ordered Ta₁.₅Nb₁.₅Pt (101̄0) (space group R32, rhombohedral), 6.3 Å film by HSE06 → calculated band-gap energy 0.00 eV
FePtNi (100) (space group C2, monoclinic), 8.5 Å film by HSE06 → calculated band-gap energy 0.00 eV
CaMgCu (space group P6̄2m, hexagonal) by r2SCAN → calculated band-gap energy 0.00 eV
cobalt monoboride (CoB) (space group Pnma, orthorhombic) by r2SCAN+rVV10 → calculated band-gap energy 0.00 eV [experimental value: band gap 0 eV (a metal, no gap)]
CrIr2 (space group P-62m) by TM → calculated band-gap energy 0.00 eV
TiCrAs (101̄0) (space group P6̄2m, hexagonal), 5.7 Å film by PBEsol → calculated band-gap energy 0.00 eV
SrMgZn₂Si₂ (space group C2/m, monoclinic) by PBEsol → calculated band-gap energy 0.00 eV
Fe₂Ni₅ (110) (space group C2/c, monoclinic), 8.0 Å film by HSE12s → calculated band-gap energy 0.00 eV